[r²SCAN+D4] Bi4Se3S3(012) surface (space group Pmc2_1): surface energy γ = 0.36 J/m2
[r²SCAN+rVV10] In2Ca (space group P6_3/mmc): density ρ = 5.62 g/cm3, cohesive energy E_c = 3.10 eV/atom, Fermi-level density of states = 0.123 per eV per atom
[r2SCAN] Al15Ge16O48B (space group P3): magnetic moment per atom = 0.00 μB per atom
[r2SCAN] GdLu3S6 (space group P21/m): bulk modulus = 80 GPa
[r2SCAN] Pd7Se4 (space group P2_12_12), face: (0 0 1), rich: Se: surface energy of the most stable (001) termination in the Se-rich limit = 0.75 J/m2, work function of the energetically preferred (001) termination in the selenium-rich limit = 5.22 eV
[r2SCAN] Zn2Ta3N (space group P4_132): minimum site-exchange energy of two unlike atoms = 3.11 eV
[r²SCAN+U] MnNiHo2O6 double perovskite: E_f = -2.91 eV/atom
[r²SCAN+rVV10] BaZr(AsO4)2 (space group C2/m): magnetic moment per atom = 0.00 μB per atom
[r2SCAN] LaRu3B2 (space group P6/mmm), (11-21) surface: workfunction = 3.44 eV
[HSE06] pyrochlore Zr2Dy2O7 (remark: 4f levels left out): calculated E_gap = 4.33 eV
[r2SCAN] Ag2GeS3 (space group Cmc2_1): minimum site-exchange energy of two unlike atoms = 2.40 eV
[r2SCAN] sulvanite NbCu3Te4: calculated E_gap = 1.12 eV